DFT results

scandium gallium telluride (Sc5Ga2Te) (space group Fmmm) | HSE06 | mean density of states in a window of roughly ±0.4 eV centred on EF: 0.838 states/eV per atom
Pt6PdAl intermetallic (space group P4/mmm), neutral Pt antisite on the Al site (Pt_Al), 32-atom simulation cell | HSE06 | mean density of states in a window of roughly ±0.4 eV centred on EF: 0.773 states/eV per atom
cobalt silicide (Co3Si) (space group P63/mmc), vanadium atom occupying a Co lattice site, 1-in-18 replacement | r2SCAN | mean density of states in a window of roughly ±0.4 eV centred on EF: 0.995 states/eV per atom
Y3As2Bi (space group P-3m1) | OFR2 | mean density of states in a window of roughly ±0.4 eV centred on EF: 0.185 states/eV per atom
monoclinic V6C5 (space group C2/m), neutral C vacancy (site 1 of 3), 33-atom cell | r2SCAN | mean density of states in a window of roughly ±0.4 eV centred on EF: 0.490 states/eV per atom
palladium silicide (Pd4Si) (space group Fdd2), Ge atom occupying a Si lattice site (Ge_Si), 12.5% Ge-doped | HSE06 (remark: doubtful: the cells may differ in a second way, such as a distortion that only some of them made, so their differences needn't come from the stated change) | mean density of states in a window of roughly ±0.4 eV centred on EF: 0.319 states/eV per atom
Zr3AlS (space group Cmcm), Pb substituting for Zr (15-fold site), 1 in 18 | vdW-DF-cx | mean density of states in a window of roughly ±0.4 eV centred on EF: 0.629 states/eV per atom
Rh4ScSn7 intermetallic (space group Amm2), widely separated impurity pair | SCAN | mean density of states in a window of roughly ±0.4 eV centred on EF: 0.396 states/eV per atom